Relaxed structures from a DFT study of AlMe2(OiPr) adsorbed on bare monoclinic HfO2(001)

They can include metastable forms and reference structures, such as a clean host or a free molecule. Learned potentials proposed many of the starting structures, and made any amorphous part.

A slab (AlC5H13Hf32O65), relaxed in r2SCAN+rVV10 with the first 24 atoms held:
116
Lattice="10.179 0 0 0 10.3684 0 0 0 34" pbc="T T F"
O 4.043 3.686 5
O 9.132 3.686 5
O 4.043 8.87 5
O 9.132 8.87 5
O 1.29 1.035 5.263
O 6.38 1.035 5.263
O 1.29 6.219 5.263
O 6.38 6.219 5.263
Hf 2.806 4.949 5.895
Hf 7.896 4.949 5.895
Hf 2.806 10.133 5.895
Hf 7.896 10.133 5.895
Hf 0.106 2.399 6.099
Hf 5.196 2.399 6.099
Hf 0.106 7.583 6.099
Hf 5.196 7.583 6.099
O 1.55 3.67 6.667
O 6.64 3.67 6.667
O 1.55 8.854 6.667
O 6.64 8.854 6.667
O 3.633 1.3 6.998
O 8.723 1.3 6.998
O 3.633 6.484 6.998
O 8.723 6.484 6.998
O 3.921 3.973 7.6
O 9.017 3.957 7.585
O 3.919 9.147 7.62
O 9.023 9.155 7.561
O 0.876 1.601 7.983
O 5.964 1.587 7.998
O 0.882 6.778 7.967
O 5.968 6.772 7.979
Hf 7.57 7.985 8.447
Hf 2.462 2.812 8.475
Hf 7.553 2.815 8.473
Hf 2.454 7.996 8.488
Hf 4.753 0.227 8.842
Hf 9.825 0.24 8.807
Hf 4.73 5.438 8.818
Hf 9.859 5.403 8.804
O 1.231 4.148 9.32
O 6.296 4.173 9.294
O 6.289 9.301 9.322
O 1.244 9.389 9.29
O 3.195 1.317 9.74
O 8.265 1.306 9.735
O 3.195 6.498 9.716
O 8.312 6.488 9.691
O 8.7 9.043 10.097
O 8.65 3.834 10.184
O 3.578 3.856 10.224
O 3.598 9.062 10.282
O 0.526 6.217 10.577
O 0.446 1.032 10.652
O 5.536 0.986 10.687
O 5.574 6.236 10.666
Hf 7.125 4.927 11.085
Hf 2.061 4.983 11.136
Hf 7.148 10.082 11.108
Hf 2.045 10.19 11.114
Hf 9.481 7.599 11.377
Hf 9.336 2.334 11.504
Hf 4.312 2.372 11.479
Hf 4.41 7.615 11.534
O 0.925 8.756 11.902
O 5.847 3.625 11.954
O 0.651 3.74 11.99
O 5.943 8.832 12.106
O 7.986 6.423 12.259
O 2.935 6.465 12.337
O 7.841 1.17 12.369
O 2.748 1.333 12.37
O 8.424 8.991 12.677
O 8.18 3.861 12.851
O 3.067 3.968 12.923
O 3.155 9.189 13.141
O 0.214 6.698 13.164
O 10.173 1.55 13.305
O 5.136 1.557 13.371
O 5.264 6.812 13.409
Hf 7.068 7.692 13.731
Hf 1.468 2.826 13.765
Hf 1.536 8.051 13.847
Hf 6.588 2.878 13.873
Hf 9.28 5.251 13.884
Hf 8.815 0.184 14.095
Hf 3.921 5.506 14.061
Hf 3.738 0.472 14.192
O 0.28 9.37 14.629
O 5.376 4.207 14.708
O 0.456 4.149 14.791
O 7.789 1.728 14.944
O 8.056 6.372 14.872
O 2.622 6.71 14.945
O 7.196 9.356 14.88
O 2.51 1.683 15.015
O 4.628 10.204 15.965
H 6.128 6.616 16.159
H 4.521 7.346 16.353
Al 6.242 9.306 16.395
H 1.89 10.222 16.485
C 5.579 7.441 16.622
H 2.607 8.598 16.739
C 2.537 9.619 17.126
H 3.326 1.934 17.206
C 3.91 10.232 17.274
H 7.406 0.884 17.6
H 5.64 7.215 17.695
C 3.924 1.269 17.827
C 7.212 10.202 17.833
H 4.946 1.645 17.883
H 4.499 9.587 17.938
H 8.191 9.72 17.951
H 2.055 9.562 18.104
H 3.506 1.262 18.835
H 6.734 10.162 18.816

A slab (AlC5H13Hf32O65), relaxed in r2SCAN+rVV10 with the first 24 atoms held:
116
Lattice="10.179 0 0 0 10.3684 0 0 0 34" pbc="T T F"
O 4.043 3.686 5
O 9.132 3.686 5
O 4.043 8.87 5
O 9.132 8.87 5
O 1.29 1.035 5.263
O 6.38 1.035 5.263
O 1.29 6.219 5.263
O 6.38 6.219 5.263
Hf 2.806 4.949 5.895
Hf 7.896 4.949 5.895
Hf 2.806 10.133 5.895
Hf 7.896 10.133 5.895
Hf 0.106 2.399 6.099
Hf 5.196 2.399 6.099
Hf 0.106 7.583 6.099
Hf 5.196 7.583 6.099
O 1.55 3.67 6.667
O 6.64 3.67 6.667
O 1.55 8.854 6.667
O 6.64 8.854 6.667
O 3.633 1.3 6.998
O 8.723 1.3 6.998
O 3.633 6.484 6.998
O 8.723 6.484 6.998
O 3.931 3.971 7.564
O 9.009 3.962 7.619
O 3.927 9.142 7.585
O 9.011 9.156 7.599
O 0.88 1.587 7.976
O 5.972 1.594 7.967
O 0.876 6.77 7.998
O 5.965 6.785 7.983
Hf 2.478 2.801 8.449
Hf 7.544 2.812 8.487
Hf 2.463 8 8.474
Hf 7.551 7.997 8.475
Hf 4.769 0.221 8.805
Hf 9.821 0.254 8.815
Hf 4.733 5.426 8.808
Hf 9.843 5.411 8.841
O 1.198 4.116 9.326
O 6.331 4.205 9.288
O 6.32 9.334 9.318
O 1.207 9.357 9.294
O 3.221 1.305 9.694
O 8.286 1.313 9.715
O 3.176 6.492 9.738
O 8.287 6.502 9.738
O 3.608 3.861 10.105
O 3.561 9.02 10.186
O 8.668 9.041 10.222
O 8.686 3.877 10.278
O 5.613 1.035 10.577
O 0.487 1.053 10.655
O 0.449 6.171 10.686
O 5.538 6.219 10.65
Hf 2.055 4.896 11.116
Hf 7.133 5.003 11.108
Hf 2.036 10.115 11.086
Hf 7.149 10.168 11.134
Hf 4.386 2.414 11.383
Hf 9.5 2.426 11.528
Hf 4.247 7.517 11.504
Hf 9.405 7.559 11.475
O 6.009 3.578 11.905
O 0.761 8.81 11.954
O 5.744 8.92 11.989
O 0.851 3.646 12.111
O 2.892 1.24 12.267
O 8.024 1.279 12.334
O 2.755 6.352 12.375
O 7.845 6.511 12.366
O 3.335 3.8 12.695
O 3.094 9.046 12.854
O 8.16 9.152 12.921
O 8.251 3.994 13.132
O 5.309 1.511 13.16
O 5.086 6.731 13.306
O 0.181 1.605 13.382
O 0.058 6.737 13.363
Hf 1.969 2.509 13.752
Hf 6.627 2.867 13.845
Hf 6.561 8.008 13.762
Hf 4.197 0.068 13.884
Hf 1.505 8.06 13.872
Hf 9.012 0.321 14.06
Hf 3.729 5.369 14.105
Hf 8.836 5.648 14.169
O 5.386 4.19 14.647
O 0.286 9.382 14.708
O 5.554 9.333 14.789
O 2.994 1.203 14.879
O 7.711 1.531 14.94
O 2.069 4.203 14.866
O 2.708 6.918 14.951
O 7.621 6.87 14.999
H 1.024 1.37 15.976
O 9.674 5.017 15.988
H 9.592 2.106 16.189
C 0.473 2.187 16.449
Al 1.097 4.081 16.371
H 7.838 5.557 16.79
H 9.392 7.456 17.003
C 8.84 5.383 17.183
H 0.542 1.937 17.516
H 2.449 5.857 17.631
H 8.378 3.334 17.705
C 2.166 4.819 17.83
C 9.373 6.673 17.763
H 3.099 4.242 17.87
C 8.769 4.239 18.169
H 0.198 6.54 18.165
H 9.735 4.02 18.626
H 8.716 7.004 18.57
H 1.738 4.78 18.834
H 8.086 4.53 18.97

A slab (AlC5H13Hf32O65), relaxed in r2SCAN+rVV10 with the first 24 atoms held:
116
Lattice="10.179 0 0 0 10.3684 0 0 0 34" pbc="T T F"
O 4.043 3.686 5
O 9.132 3.686 5
O 4.043 8.87 5
O 9.132 8.87 5
O 1.29 1.035 5.263
O 6.38 1.035 5.263
O 1.29 6.219 5.263
O 6.38 6.219 5.263
Hf 2.806 4.949 5.895
Hf 7.896 4.949 5.895
Hf 2.806 10.133 5.895
Hf 7.896 10.133 5.895
Hf 0.106 2.399 6.099
Hf 5.196 2.399 6.099
Hf 0.106 7.583 6.099
Hf 5.196 7.583 6.099
O 1.55 3.67 6.667
O 6.64 3.67 6.667
O 1.55 8.854 6.667
O 6.64 8.854 6.667
O 3.633 1.3 6.998
O 8.723 1.3 6.998
O 3.633 6.484 6.998
O 8.723 6.484 6.998
O 3.926 3.971 7.57
O 9.022 3.959 7.609
O 3.921 9.138 7.591
O 9.017 9.162 7.589
O 0.872 1.601 7.986
O 5.964 1.598 7.968
O 0.876 6.774 8
O 5.959 6.791 7.995
Hf 2.473 2.807 8.464
Hf 7.56 2.794 8.471
Hf 2.456 8.006 8.482
Hf 7.561 7.993 8.462
Hf 4.764 0.221 8.802
Hf 9.814 0.258 8.819
Hf 4.733 5.42 8.806
Hf 9.859 5.398 8.845
O 6.357 4.22 9.246
O 6.315 9.321 9.303
O 1.212 9.378 9.295
O 1.222 4.129 9.353
O 3.214 1.306 9.706
O 8.249 1.273 9.682
O 3.175 6.489 9.739
O 8.283 6.488 9.736
O 3.631 3.863 10.123
O 3.546 9.012 10.208
O 8.663 9.026 10.19
O 8.724 3.86 10.252
O 5.596 0.991 10.575
O 0.486 1.084 10.676
O 0.451 6.176 10.682
O 5.498 6.154 10.694
Hf 2.115 4.966 11.14
Hf 7.131 4.966 11.066
Hf 2.029 10.133 11.094
Hf 7.15 10.156 11.1
Hf 4.403 2.405 11.391
Hf 4.237 7.515 11.522
Hf 9.362 7.538 11.459
Hf 9.571 2.51 11.577
O 6.13 3.441 11.819
O 0.709 8.842 11.933
O 5.771 8.87 11.969
O 0.938 3.701 12.154
O 2.911 1.234 12.301
O 8.091 1.272 12.304
O 2.698 6.45 12.391
O 7.803 6.451 12.359
O 3.459 3.786 12.736
O 3.09 9.046 12.889
O 8.171 9.106 12.871
O 5.354 1.418 13.149
O 8.398 3.907 13.075
O 10.16 6.735 13.313
O 5.051 6.761 13.375
O 0.252 1.67 13.452
Hf 6.847 2.635 13.717
Hf 2.052 2.61 13.768
Hf 1.497 7.993 13.789
Hf 6.539 8.053 13.785
Hf 4.13 0.104 13.931
Hf 9.156 0.222 13.961
Hf 8.778 5.639 14.137
Hf 4.1 5.234 14.322
O 5.697 4.032 14.469
O 0.364 9.332 14.69
O 5.487 9.337 14.806
O 2.95 1.256 14.934
O 7.859 1.317 14.92
O 2.311 4.154 15.04
O 7.613 6.898 14.992
O 2.288 6.762 15.112
O 10.001 5.261 15.822
H 8.321 3.182 16.09
H 7.3 4.683 16.059
Al 1.663 5.434 16.111
H 5.707 6.153 16.254
C 4.705 5.735 16.424
C 8.028 4.09 16.627
C 9.238 4.888 17.043
H 4.153 6.486 16.988
H 4.854 4.857 17.059
H 8.209 6.761 17.284
H 7.47 3.761 17.505
H 9.902 4.238 17.613
C 8.899 6.127 17.839
C 2.015 5.39 18.034
H 9.797 6.695 18.077
H 2.869 4.739 18.233
H 2.314 6.388 18.371
H 1.21 5.069 18.694
H 8.423 5.833 18.777

A slab (AlC5H13Hf32O65), relaxed in r2SCAN+rVV10 with the first 24 atoms held:
116
Lattice="10.179 0 0 0 10.3684 0 0 0 34" pbc="T T F"
O 4.043 3.686 5
O 9.132 3.686 5
O 4.043 8.87 5
O 9.132 8.87 5
O 1.29 1.035 5.263
O 6.38 1.035 5.263
O 1.29 6.219 5.263
O 6.38 6.219 5.263
Hf 2.806 4.949 5.895
Hf 7.896 4.949 5.895
Hf 2.806 10.133 5.895
Hf 7.896 10.133 5.895
Hf 0.106 2.399 6.099
Hf 5.196 2.399 6.099
Hf 0.106 7.583 6.099
Hf 5.196 7.583 6.099
O 1.55 3.67 6.667
O 6.64 3.67 6.667
O 1.55 8.854 6.667
O 6.64 8.854 6.667
O 3.633 1.3 6.998
O 8.723 1.3 6.998
O 3.633 6.484 6.998
O 8.723 6.484 6.998
O 3.925 3.975 7.597
O 9.016 3.96 7.586
O 3.925 9.148 7.588
O 9.026 9.153 7.564
O 0.877 1.597 7.994
O 5.962 1.597 7.994
O 0.874 6.779 7.974
O 5.96 6.781 7.994
Hf 2.467 2.813 8.474
Hf 7.551 2.816 8.47
Hf 2.468 7.988 8.469
Hf 7.577 7.981 8.452
Hf 4.748 0.224 8.821
Hf 9.841 0.224 8.818
Hf 4.733 5.431 8.829
Hf 9.85 5.407 8.808
O 1.229 4.152 9.303
O 6.308 4.184 9.296
O 6.309 9.327 9.293
O 1.245 9.365 9.294
O 8.268 1.302 9.732
O 3.178 6.478 9.705
O 8.294 6.471 9.705
O 3.182 1.303 9.753
O 8.707 9.025 10.108
O 3.579 3.836 10.205
O 8.646 3.832 10.188
O 3.618 9.042 10.188
O 0.513 6.198 10.599
O 0.429 0.991 10.687
O 5.528 0.98 10.662
O 5.551 6.219 10.705
Hf 7.125 4.941 11.091
Hf 2.072 4.974 11.108
Hf 7.157 10.115 11.072
Hf 2.078 10.152 11.116
Hf 9.517 7.596 11.417
Hf 4.27 2.326 11.488
Hf 9.342 2.343 11.485
Hf 4.392 7.671 11.524
O 5.834 3.599 11.932
O 0.666 3.713 11.95
O 0.935 8.748 11.928
O 5.989 8.817 12.046
O 7.984 6.442 12.298
O 2.945 6.464 12.313
O 7.823 1.206 12.375
O 2.694 1.31 12.412
O 8.438 9.019 12.668
O 3.062 3.933 12.874
O 8.164 3.882 12.882
O 3.222 9.195 12.868
O 5.097 1.503 13.306
O 10.128 1.593 13.333
O 0.213 6.753 13.256
O 5.235 6.903 13.475
Hf 7.028 7.777 13.725
Hf 6.554 2.811 13.778
Hf 1.416 2.891 13.769
Hf 9.193 5.356 13.933
Hf 1.716 8.066 13.878
Hf 8.931 0.105 14.01
Hf 3.96 5.45 13.967
Hf 3.619 0.45 14.251
O 5.421 4.149 14.649
O 0.29 9.357 14.564
O 0.338 4.165 14.785
O 2.624 6.47 14.894
O 7.943 6.466 14.925
O 7.122 9.434 14.878
O 2.431 1.737 15.016
O 7.678 1.564 15.057
C 3.005 9.115 15.766
O 5.036 0.921 15.958
H 3.962 8.642 16.026
Al 6.759 0.366 16.059
H 2.259 8.416 16.161
H 4.055 2.683 16.351
H 2.869 9.964 16.442
C 4.608 1.958 16.944
H 6.527 3.008 16.861
H 2.728 1.096 17.596
C 5.788 2.668 17.587
H 8.096 9.326 17.692
C 7.488 10.231 17.795
C 3.702 1.361 18
H 5.403 3.564 18.077
H 8.131 0.635 18.225
H 6.277 2.057 18.344
H 4.162 0.483 18.456
H 6.72 10.007 18.541
H 3.54 2.104 18.783

A slab (AlC5H13Hf32O65), relaxed in r2SCAN+rVV10 with the first 24 atoms held:
116
Lattice="10.179 0 0 0 10.3684 0 0 0 34" pbc="T T F"
O 4.043 3.686 5
O 9.132 3.686 5
O 4.043 8.87 5
O 9.132 8.87 5
O 1.29 1.035 5.263
O 6.38 1.035 5.263
O 1.29 6.219 5.263
O 6.38 6.219 5.263
Hf 2.806 4.949 5.895
Hf 7.896 4.949 5.895
Hf 2.806 10.133 5.895
Hf 7.896 10.133 5.895
Hf 0.106 2.399 6.099
Hf 5.196 2.399 6.099
Hf 0.106 7.583 6.099
Hf 5.196 7.583 6.099
O 1.55 3.67 6.667
O 6.64 3.67 6.667
O 1.55 8.854 6.667
O 6.64 8.854 6.667
O 3.633 1.3 6.998
O 8.723 1.3 6.998
O 3.633 6.484 6.998
O 8.723 6.484 6.998
O 3.925 3.975 7.598
O 9.016 3.959 7.585
O 3.924 9.149 7.592
O 9.027 9.153 7.561
O 0.877 1.598 7.994
O 5.96 1.597 7.998
O 0.874 6.78 7.973
O 5.96 6.78 7.994
Hf 2.468 2.811 8.475
Hf 7.551 2.815 8.469
Hf 2.467 7.988 8.471
Hf 7.578 7.98 8.45
Hf 4.747 0.224 8.826
Hf 9.841 0.223 8.817
Hf 4.733 5.432 8.828
Hf 9.851 5.406 8.806
O 1.231 4.152 9.303
O 6.306 4.183 9.297
O 6.308 9.327 9.292
O 1.246 9.366 9.293
O 8.267 1.301 9.73
O 3.178 6.477 9.705
O 8.295 6.47 9.702
O 3.18 1.302 9.754
O 8.709 9.023 10.1
O 3.579 3.83 10.211
O 8.644 3.832 10.185
O 3.617 9.041 10.196
O 0.517 6.199 10.595
O 0.427 0.99 10.688
O 5.521 0.975 10.676
O 5.551 6.219 10.705
Hf 7.124 4.939 11.089
Hf 2.074 4.974 11.108
Hf 7.158 10.111 11.07
Hf 2.078 10.157 11.118
Hf 9.524 7.598 11.411
Hf 4.268 2.324 11.5
Hf 9.337 2.343 11.482
Hf 4.393 7.669 11.528
O 5.828 3.601 11.938
O 0.662 3.717 11.946
O 0.943 8.748 11.926
O 5.989 8.815 12.046
O 7.99 6.441 12.289
O 2.944 6.464 12.317
O 7.816 1.206 12.369
O 2.695 1.307 12.413
O 8.437 9.021 12.648
O 3.061 3.935 12.879
O 8.162 3.883 12.877
O 3.228 9.194 12.896
O 10.116 1.601 13.329
O 0.212 6.753 13.251
O 5.083 1.515 13.352
O 5.239 6.9 13.473
Hf 7.038 7.761 13.711
Hf 6.545 2.831 13.788
Hf 1.414 2.889 13.759
Hf 9.201 5.349 13.927
Hf 1.712 8.07 13.884
Hf 8.921 0.105 13.997
Hf 3.956 5.456 13.973
Hf 3.611 0.437 14.284
O 0.263 9.355 14.547
O 5.421 4.168 14.664
O 0.349 4.166 14.785
O 2.632 6.489 14.904
O 7.945 6.451 14.916
O 7.159 9.411 14.87
O 2.4 1.715 15.003
O 7.638 1.572 15.054
C 2.844 9.142 15.805
Al 6.783 0.332 16.038
O 5.017 0.756 16.019
H 2.078 8.454 16.185
H 3.782 8.717 16.181
H 2.619 10.044 16.387
H 4.162 3.29 16.514
H 2.83 2.312 17.165
C 4.795 1.411 17.348
C 3.868 2.602 17.304
H 8.749 10.169 17.508
H 5.786 1.797 17.624
C 7.676 10.273 17.718
H 7.36 9.304 18.115
H 3.35 0.074 18.252
H 3.962 3.12 18.261
C 4.382 0.393 18.392
H 5.025 9.882 18.377
H 7.589 0.634 18.526
H 4.463 0.853 19.379

The free adsorbate (AlC5H13O), relaxed in r2SCAN+rVV10:
20
AlC5H13O
Al 1.37 -0.474 -0.096
C 3.115 0.265 -0.513
H 3.056 1.312 -0.814
H 3.612 -0.289 -1.314
H 3.783 0.212 0.352
C 1.008 -2.373 0.155
H 0.143 -2.563 0.794
H 1.862 -2.904 0.581
H 0.797 -2.852 -0.807
C -2.06 0.37 -0.972
C -1.281 0.486 0.328
C -1.743 1.669 1.16
O 0.097 0.641 0.043
H -3.129 0.26 -0.781
H -1.724 -0.497 -1.546
H -1.903 1.265 -1.578
H -1.438 -0.436 0.911
H -1.163 1.737 2.081
H -1.599 2.594 0.597
H -2.799 1.577 1.419
